crystal & space group & theory & magnetization M [μ_B/atom] \\
\hline
SrCaCu & Pnma & PBE & 0.00 \\